[rev-vdW-DF2] (101) facet of SiO2 (α-cristobalite) terminated by OCH3 at an areal density of 4.9 nm⁻², band of the Si-O stretch of O bonded to C and Si (mixed with the O-C stretch of CH3 bonded to O; motion of the slab's own bonds; 8 modes per cell), 1.6 nm² surface cell: bond length averaged over the stretching bonds = 1.632 Å
[GGA-PBEsol] amorphous InGaZnO4 with 6.9 OH/nm², band of the O-H stretch of weakly hydrogen-bonded OH bonded to In and Zn (one mode per cell) at the reacting site after the step O-H* + O-SiH2(NEt2)* → (O)2SiH2* + HNEt2 (earlier: SiH2(NEt2)2 binds at O-H and loses NEt2 as HNEt2), 1.2 nm² surface cell (remark: one small patch, and a learned potential made the glass; the product may have lower forms): bond length averaged over the stretching bonds = 0.983 Å
[rev-vdW-DF2] amorphous Si3N4 surface carrying 4.3 × 10¹⁴ NH2/cm² and 4.3 × 10¹⁴ NH/cm², band of the antisymmetric N-H stretch of NH2 bonded to Si (the higher in wavenumber of 2 such; one mode per cell) at the reacting site after the step N-H* + SiMe3(NMe2) → N-SiMe3* + HNMe2, 1.2 nm² surface cell (remark: one small patch, and a learned potential made the glass; the product may have lower forms): bond length averaged over the stretching bonds = 1.022 Å
[r²SCAN+rVV10] bare Ir(111) surface, band of the symmetric Ir-O stretch of O bonded to three Ir (one mode per cell) at the reacting site after the step MoO2Cl2 → MoOCl2* + O*, 1.0 nm² surface cell (remark: the product may have lower forms): bond length averaged over the stretching bonds = 2.045 Å, bond-parallel Cartesian force constant k∥ between the two bonded atoms = 8.0 eV/Å²
[rev-vdW-DF2] bare monoclinic ZrO2 (-111) slab, band of the symmetric C-H stretch of CH3 bonded to N (one mode per cell) at the reacting site after the step SiMe3(NMe2) → SiMe3* + NMe2*, 1.3 nm² surface cell (remark: the product may have lower forms): bond length averaged over the stretching bonds = 1.109 Å
[rev-vdW-DF2] bare Mo(110), band of the symmetric Mo-Si stretch of SiH bonded to four Mo (one mode per cell) at the reacting site after the step SiH2Cl* → SiH2* + Cl* (earlier: SiH2Cl2 dissociates at its bond to Cl), 1.1 nm² cell (remark: the product may have lower forms): bond length averaged over the stretching bonds = 2.614 Å
[GGA-PBEsol] Si(110) with adsorbed H covering the rest of the surface, band of the Si-H stretch of SiH bonded to three Si (4 modes per cell) at the reacting site after the step SiCl4(g) → SiCl3* + Cl* (at two bonded surface atoms (bare Si and bare Si)), 1.3 nm² surface cell (remark: the product may have lower forms): bond length averaged over the stretching bonds = 1.503 Å
[r²SCAN+rVV10] bare TiN(100) surface with no adsorbates, band of the antisymmetric C-H stretch of CH3 bonded to Si (4 modes per cell) at the reacting site after the step SiMe3Cl → SiMe3* + Cl*, 1.2 nm² surface cell (remark: the product may have lower forms): bond length averaged over the stretching bonds = 1.096 Å, bond-parallel Cartesian force constant k∥ between the two bonded atoms = 29.8 eV/Å²
[GGA-PBEsol] (0001) face of 4H-SiC with each surface silicon capped by a single OH group, band of the Si-O stretch of OH bonded to Si (the higher in wavenumber of 2 such; one mode per cell) at the reacting site before the step O-H* + Hf(NMe2)4 → O-Hf(NMe2)3* + HNMe2, 1.0 nm² surface cell (remark: an idealized termination): bond length averaged over the stretching bonds = 1.665 Å
[r²SCAN+rVV10] Ru(0001) with 0.25 ML of O in hcp hollows, (2×2), band of the symmetric Ti-O stretch of O bonded to three Ru and Ti (mixed with the Ru-O stretch of O bonded to three Ru and Ti; one mode per cell) at the reacting site after the step TiCl4 → TiCl3* + Cl*, 1.0 nm² surface cell (remark: the product may have lower forms): bond length averaged over the stretching bonds = 1.839 Å, bond-parallel Cartesian force constant k∥ between the two bonded atoms = 12.0 eV/Å², participation of the named motion in the band = 47 %
[rev-vdW-DF2] clean AlAs(110), band of the C-C stretch of CH3 bonded to C (mixed with the rock of CH3 bonded to C; the higher in wavenumber of 2 such; 2 modes per cell) at the reacting site after the step AsH2C(CH3)3(g) → AsHC(CH3)3* + H* (at two bonded surface atoms (bare Al and bare As)), 1.4 nm² cell (remark: the product may have lower forms): bond length averaged over the stretching bonds = 1.529 Å
[rev-vdW-DF2] fluorinated hexagonal La2O3(0001), with 15.0 F per nm², band of the La-F stretch of F bonded to three La (mixed with the symmetric La-F stretch of F bonded to two La; antisymmetric La-F stretch of F bonded to three La; one mode per cell), 1.2 nm² surface cell (remark: one of several forms of this termination): bond length averaged over the stretching bonds = 2.418 Å